Calculated properties

We ran HSE06 on CuLuSe2 (R-3m) and found that its computed energy gap is 2.63 eV.